Calculated properties

Within DFT-r2SCAN, a random alloy of Fe0.5Mn0.5Pd (P4/mmm) is found to have a mixing energy of 71.2 meV/atom, an interaction parameter of 0.569 eV per shared site, a net spin moment of 2.01 μB/atom, a density of 9.32 g/cm³ and a volume above Vegard's law of 1.5 %. Within r2SCAN+U, a random alloy of Sr$_{3}$Fe$_{3}$Nb$_{0.4}$Sb$_{0.6}$Si$_{2}$O$_{14}$ (P321, No. 150) is found to have a mixing energy of -0.1 meV/atom, an interaction parameter of -0.011 eV per shared site, a net spin moment of 0.22 μB/atom, a density of 4.40 g/cm³ and a volume above Vegard's law of 0.0 %. Within DFT-r2SCAN, a random alloy of Cr0.25Zn0.75Pt3 (Pm-3m) is found to have a mixing energy of -9.9 meV/atom, an interaction parameter of -0.212 eV per shared site, a density of 18.19 g/cm³ and a volume above Vegard's law of -0.1 %. A random alloy of Ca$_{3}$Ge$_{0.762}$Pb$_{0.238}$O (Pm$\bar{3}$m, No. 221) was studied in DFT-r2SCAN, where its mixing energy equals 2.8 meV/atom, its interaction parameter equals 0.077 eV per shared site, its density equals 3.77 g/cm³ and its volume above Vegard's law equals 0.0 %. Within DFT-r2SCAN, a random alloy of Ca$_{0.492}$La$_{0.508}$ (Fm$\bar{3}$m, No. 225) is found to have a mixing energy of 67.8 meV/atom, an interaction parameter of 0.271 eV per shared site, a density of 3.74 g/cm³ and a volume above Vegard's law of 0.3 %. A random alloy of InTa$_{0.5}$Nb$_{0.5}$O$_{4}$ (P2/c, No. 13) was studied in DFT-r2SCAN, where its mixing energy equals -0.1 meV/atom, its interaction parameter equals -0.001 eV per shared site, its density equals 7.23 g/cm³ and its volume above Vegard's law equals 0.0 %. Within DFT-r2SCAN, a random alloy of CaZn$_{2.5}$Ni$_{2.5}$ (P6/mmm, No. 191) is found to have a mixing energy of -71.4 meV/atom, an interaction parameter of -0.343 eV per shared site, a net spin moment of 0.00 μB/atom, a density of 6.50 g/cm³ and a volume above Vegard's law of -1.4 %. Within r2SCAN+U, a random alloy of V$_{0.125}$Sn$_{0.875}$O$_{2}$ (Cmmm, No. 65) (remark: The cell didn't keep the structure that is given, since the atoms of one kind of site moved 0.13 Å together, so its values are those of a distorted form) is found to have a mixing energy of 14.0 meV/atom, an interaction parameter of 0.384 eV per shared site, a net spin moment of 0.04 μB/atom, a density of 6.65 g/cm³ and a volume above Vegard's law of 0.4 %. Within DFT-r2SCAN, a random alloy of Mn$_{0.75}$Zn$_{0.25}$Pd (P4/mmm, No. 123) is found to have a mixing energy of 9.3 meV/atom, an interaction parameter of 0.099 eV per shared site, a density of 9.36 g/cm³ and a volume above Vegard's law of 0.2 %. A random alloy of ZnTi$_{0.25}$Ge$_{0.75}$O$_{3}$ (R$\bar{3}$, No. 148) was studied in DFT-r2SCAN, where its mixing energy equals 11.5 meV/atom, its interaction parameter equals 0.307 eV per shared site, its density equals 5.99 g/cm³ and its volume above Vegard's law equals 0.0 %. A random alloy of Mo$_{0.65}$Zr$_{0.35}$Se$_{2}$ (R3m, No. 160) was studied in r2SCAN+rVV10, where its mixing energy equals 71.0 meV/atom, its interaction parameter equals 0.936 eV per shared site, its net spin moment equals 0.03 μB/atom, its density equals 6.30 g/cm³ and its volume above Vegard's law equals -0.7 %. Within DFT-r2SCAN, a random alloy of La$_{0.625}$Sc$_{0.375}$VO$_{4}$ (I4$_{1}$/amd, No. 141) is found to have a mixing energy of 34.5 meV/atom, an interaction parameter of 0.882 eV per shared site, a density of 4.35 g/cm³ and a volume above Vegard's law of 0.7 %.